First-principles data

Formula & System & Functional & Remark & Result \\
\hline
low-density non-crystalline InGaZnO4 (mass density 5.53 g/cm³) & Zn atom (bonded to 5 O at 1.93 to 2.14 Å), defect-free, quenched sample 6 & DFT-r2SCAN & such values missed their lab check; a learned potential made the glass & ⁶⁷Zn quadrupolar coupling constant C_Q 17.2 MHz; quadrupole asymmetry parameter η 0.67 \\
a-In-Zn-O (cation ratio In:Zn = 1:3) & Zn atom (neighbours O at 1.87, 1.95 and 2.02 Å; H at 1.64 Å; nearest metal Zn at 2.75 Å; 1.64 Å from the defect) at an O vacancy holding one H (charge +1; as H on metal; the missing O was bonded to 4 Zn; nearest metals Zn at 1.7 Å, Zn at 2.0 Å, Zn at 2.4 Å, Zn at 2.6 Å and Zn at 3.4 Å) & LAK on r2SCAN geometries & such values missed their lab check; a learned potential made the glass; includes a lasting rearrangement of the glass & ⁶⁷Zn quadrupolar coupling constant C_Q 17.4 MHz; quadrupole asymmetry parameter η 0.46 \\
amorphous mixed oxide of indium, gallium and zinc in the atomic proportions 1:3:6 & Zn atom (with a share of the trapped electrons; neighbours O at 1.89 and 1.97 Å; nearest metal Ga at 2.37 Å; 2.52 Å from the defect) at an O vacancy holding one H (charge -1; as H on metal; the missing O was bonded to 2 Ga and 1 Zn; nearest metals Ga at 1.8 Å, Zn at 2.0 Å, Ga at 2.4 Å, Zn at 2.5 Å and Zn at 3.1 Å) & HSE06 on r2SCAN geometries & such values missed their lab check; a learned potential made the glass; it may ionize in a larger cell; metals trap two of the electrons, and in HSE06 such forms are almost never as stable as charge +1 & ⁶⁷Zn quadrupolar coupling constant C_Q 50.9 MHz; quadrupole asymmetry parameter η 0.43 \\
amorphous mixed oxide of indium, gallium and zinc in the atomic proportions 1:1:4 & Zn atom (bonded to 4 O; 2.45 Å from the defect) at interstitial H (charge -1; as H on metal; nearest metals Zn at 1.7 Å, In at 2.0 Å, Zn at 2.4 Å, Zn at 3.1 Å and Ga at 3.3 Å) & LAK on r2SCAN geometries & such values missed their lab check; a learned potential made the glass; usually not the lowest form at this charge & ⁶⁷Zn quadrupolar coupling constant C_Q -28.5 MHz \\
amorphous In-Ga-Zn oxide (In:Ga:Zn = 1:1:2) & Zn atom (bonded to 4 O; 3.69 Å from the defect) at an O vacancy (charge 0; the missing O was bonded to 2 Ga and 1 Zn; nearest metals Ga at 1.6 Å, Ga at 1.6 Å, Zn at 2.4 Å, Zn at 3.2 Å and Zn at 3.6 Å) & DFT-r2SCAN & such values missed their lab check; a learned potential made the glass; the sign means little, as η is near 1 & ⁶⁷Zn quadrupolar coupling constant C_Q -23.6 MHz; quadrupole asymmetry parameter η 0.95 \\
amorphous mixed oxide of indium, gallium and zinc in the atomic proportions 3:1:2 & Zn atom (neighbours O at 1.91, 1.99, 2.06 and 2.18 Å; nearest metal Zn at 2.67 Å; 2.04 Å from the defect) at an O vacancy (charge +2; the missing O was bonded to 1 In, 2 Ga and 1 Zn; nearest metals Zn at 2.0 Å, In at 2.1 Å, Ga at 2.2 Å, Ga at 2.3 Å and In at 3.7 Å) & HSE06 on r2SCAN geometries & such values missed their lab check; a learned potential made the glass; includes a lasting rearrangement of the glass & ⁶⁷Zn quadrupolar coupling constant C_Q -28.7 MHz; quadrupole asymmetry parameter η 0.63 \\
amorphous mixed oxide of indium, gallium and zinc in the atomic proportions 2:1:2 & Zn atom (bonded to 5 O at 1.96 to 2.22 Å), defect-free, quenched sample 2 & LAK on r2SCAN geometries & such values missed their lab check; a learned potential made the glass & ⁶⁷Zn quadrupolar coupling constant C_Q 14.9 MHz \\